Compound  Method  D(E) averaged from about 0.2 eV below to about 0.2 eV above E_F [states/eV per atom]
MnP-type vanadium monosulfide  hybrid DFT (HSE06)  0.400